GGA-PBEsol run on 3R-copper indium oxide, -0.5% uniaxial strain along [0001] finished: softest optical mode frequency at q = 0 (negative if unstable) = 125.0 cm⁻¹, isotropic average of the lattice thermal conductivity tensor at room temperature = 27.55 W/m·K, lattice thermal conductivity κ_⊥ (normal to c) at room temperature = 24.12 W/m·K, lattice thermal conductivity in the c direction at room temperature = 34.43 W/m·K, directionally averaged lattice thermal conductivity at room temperature without isotope scattering = 28.14 W/m·K
LDA run on CdRhPdZn in F-43m finished: c44 = 83.62 GPa, Poisson's ratio (Hill) = 0.353, speed of sound (longitudinal, polycrystalline) = 4.860 km s⁻¹, transverse elastic wave velocity in the polycrystal = 2.316 km s⁻¹, Debye temperature from elastic constants = 318.9 K
GGA-PBEsol run on TiNb2Cr in P4/mmm finished: cell volume per atom = 15.6 Å3/atom
HSE06 run on ordered MgS0.8Te0.2 in R3m, rhombohedral finished: computed direct gap E_g,dir = 2.109 eV, orientationally averaged effective hole mass (harmonic average) = 0.454 mₑ
PBEsol+U run on La1 O4 W1 in Cmmm, orthorhombic, on the lattice of ScWO4 finished: electronic density of states near the Fermi level (within about 0.2 eV) = 0.273 states/eV per atom
PBEsol+D3(BJ) run on Rb2Li2CaZnSe4 in C222 (remark: without LO-TO splitting) finished: maximum zone-center phonon frequency (no LO-TO splitting) = 438 cm⁻¹
HSE06 run on Cl2 F4 Rb2 Zr1 in C2/m, monoclinic (remark: doubtful) finished: orientationally averaged effective hole mass (harmonic average) = 7.160 mₑ
r2SCAN+rVV10 run on Pb1 S6 Si2 Sn1 in P312, trigonal (remark: doubtful) finished: conduction-band effective mass = 0.62 mₑ